Simulation summary

TaSi<sub>2</sub> (space group P6<sub>2</sub>22), freestanding 0.43 nm thick membrane with (10-11) surface orientation, made, 11-atomic-layer slab with two Si-terminated surfaces, each cleaved 0.67 Å above the underlying Si layer by r²SCAN (remark: magnetic here, unlike the bulk, perhaps spuriously) → relaxed interlayer distance between layers 1 and 2 from the top 0.202 Å, relaxed interlayer distance between layers 2 and 3 from the top 0.521 Å, relaxed interlayer distance between layers 3 and 4 from the top 0.584 Å
Ta<sub>2</sub>N (space group P-3m1), freestanding 1.96 nm thick membrane with (0001) surface orientation, made, 12 atomic layers thick, Ta surface and N subsurface layers on each side, 1.26 Å apart before relaxation by r²SCAN → relaxed interlayer distance between layers 1 and 2 from the top 1.236 Å, relaxed interlayer distance between layers 2 and 3 from the top 1.231 Å, relaxed interlayer distance between layers 3 and 4 from the top 2.370 Å
Nb3Al (space group Pm-3n), free-standing 0.72 nm thick (100) film, 5 atomic layers, both faces Al/Nb-terminated by r²SCAN (remark: magnetic here, unlike the bulk, perhaps spuriously) → relaxed interlayer distance between layers 1 and 2 from the top 1.055 Å, relaxed interlayer distance between layers 2 and 3 from the top 1.432 Å, relaxed interlayer distance between layers 3 and 4 from the top 1.432 Å
OsAl (space group Pm-3m), freestanding 0.85 nm thick membrane with (110) surface orientation, made, 4-atomic-layer-thick film by r²SCAN → relaxed interlayer distance between layers 1 and 2 from the top 2.121 Å, relaxed interlayer distance between layers 2 and 3 from the top 2.092 Å, relaxed interlayer distance between layers 3 and 4 from the top 2.121 Å
TiSi2 (space group Fddd), free-standing 0.87 nm thick (111) film, with a the shortest axis and c the longest, 14 atomic layers, both faces Si-terminated and cut 0.28 Å above the next Si layer, with 4.4 Cl atoms/nm² adsorbed in an ordered layer on the top face by r²SCAN → relaxed interlayer distance between layers 1 and 2 from the top 0.404 Å, relaxed interlayer distance between layers 2 and 3 from the top 0.665 Å, relaxed interlayer distance between layers 3 and 4 from the top 0.412 Å
PdSi (space group Pnma), freestanding 0.84 nm thick membrane with (100) surface orientation, made, 12 atomic layers thick, Si surface and Pd subsurface layers on each side, 0.97 Å apart before relaxation by r²SCAN → relaxed interlayer distance between layers 1 and 2 from the top 0.882 Å, relaxed interlayer distance between layers 2 and 3 from the top 0.016 Å, relaxed interlayer distance between layers 3 and 4 from the top 0.880 Å